{"formula": "CaZnSe2", "sg": "Pmn2_1, no. 31", "xc": "r2SCAN+rVV10, harmonic", "RMS displacement of Zn along one axis at 298 K (r2SCAN) [Å]": 0.125}
{"formula": "Sr4AuZn3", "sg": "Pmm2, no. 25", "xc": "r2SCAN, harmonic", "RMS displacement of Zn along one axis at 298 K (r2SCAN) [Å]": 0.138}
{"formula": "Nd4Zn3Ga", "sg": "R-3m, no. 166", "xc": "r2SCAN, harmonic", "RMS displacement of Zn along one axis at 298 K (r2SCAN) [Å]": 0.145}
{"formula": "pyrite-type ZnSe2", "sg": "Pa-3", "case": "element: Zn", "xc": "r2SCAN, harmonic", "RMS displacement of Zn along one axis at 298 K (r2SCAN) [Å]": 0.133}